First-principles data

crystal, method, remark, work of separation W_sep [J m⁻²]
Fm-3m Au(111) on Cmc21 Mg2PN3(100), r2SCAN+rVV10, this method failed a lab check: work of separation, 1.14
P4/mmm TiAl(101) on F-43m BeTe(110), r2SCAN+rVV10, this method failed a lab check: work of separation, 1.21